Computed values

At the r2SCAN on HSE06 geometries level, a Be atom occupying a Ga lattice site complexed with a P atom occupying a N lattice site in GaN (gallium(III) nitride) (charge 0, spin 1/2, about Cs symmetry, nucleus: Ga with 3 N at 1.92 to 1.93 Å and 1 P at 2.25 Å, 2.25 Å from the atom with the most spin) (remark: the isotropic part lacks core polarization; in a test radical the isotropic part was over 25% off the all-electron value) shows a ⁶⁹Ga isotropic hyperfine coupling of -45.7 MHz and an anisotropic part (A∥ − a_iso)/2 of the ⁶⁹Ga hyperfine interaction of 3.25 MHz.